Formula  Symmetry  System  Method  Remark  Result  lab value
WIr2Al(110) surface  P4/mmm  10.0 Å film  r2SCAN+SOC  -  density of states within about 0.2 eV of the Fermi energy 0.573 states/eV per atom  -
Cu2Sb-type manganese aluminum germanide  -  -  HSE06 hybrid DFT  -  density of states within about 0.4 eV of the Fermi energy 0.287 states/eV per atom; spin polarization near the Fermi level -16.28 %; maximum spin magnetic moment on a single atom 3.874 μB  ordered moment = 1.7 μB (Cu2Sb type, for Mn, M(I) site)
LaAu4AgGa2  R-3m  Pd-for-Ag substitution, 1 in 4  r2SCAN+SOC  -  density of states within about 0.4 eV of the Fermi energy 0.365 states/eV per atom  -
Y3CuO(100) surface  Cmcm  3.6 Å film  BEEF-vdW  doubtful: it includes the strain energy of another functional's geometry  specific surface energy 1.01 J/m^2  -
Al3In2P2Sb3  Imm2  -  DFT-LDA  doubtful: it includes the strain energy of another functional's geometry  heat of formation -0.22 eV/atom  -
MoSi2O6  C2/c  -  HSE06 hybrid DFT  -  density of states within about 0.4 eV of the Fermi energy 0.004 states/eV per atom  -
Ni2AuGa  P4/mmm  neutral Au-on-Ni antisite, 32-atom cell  HSE06 hybrid DFT  -  density of states within about 0.4 eV of the Fermi energy 0.167 states/eV per atom  -
LiCdInSe3(010) surface  Cm  10.5 Å film  DFT (PBEsol)  -  electron affinity χ 4.22 eV  -
lanthanum sulfofluoride(11-20) surface  P-6m2  16.4 Å film  HSE06 hybrid DFT  -  ionization potential (IP) 5.68 eV  -
InGaAl2P2As2  Cm  -  r2SCAN meta-GGA  -  ρ 4.090 g/cm3; average distance from each atom to its closest neighbor 2.431 Å; lattice constant a 14.88 Å; b 3.999 Å; unit-cell parameter c 6.933 Å; β angle of the conventional unit cell 117.6 °  -
K2NaNbSe4(100) surface  I-42m  4.0 Å film  DFT-LDA  -  ionization potential (IP) 5.77 eV  -
AuCu2SbS4  I-42m  Ni substituting for Au, 1 in 4  DFT (PBEsol)  -  substitution energy -0.94 eV  -
RhNi3Al4  P4/mmm  Mn-for-Ni substitution (site 1 of 2), 1 in 12  r2SCAN meta-GGA  -  density of states within about 0.4 eV of the Fermi energy 0.464 states/eV per atom  -
Pd2B  Pnnm  Al-for-B substitution, 1 in 8  DFT (PBEsol)  -  substitution energy 0.02 eV  -
CsCl-type TiZn  -  neutral Ti-on-Zn antisite, 32-atom cell  HSE06 hybrid DFT  doubtful: the moment doesn't fit the electron count, so bands are partly filled on this k-mesh  theoretical energy gap between occupied and unoccupied states 0.000 eV; total spin magnetic moment of the cell 1.25 μB; maximum spin magnetic moment on a single atom 1.507 μB  -
Na2ScSbTe4  P2/m  neutral Te-on-Sb antisite, 32-atom cell, from the pure elements  DFT (PBEsol)  doubtful  defect formation energy 1.21 eV  -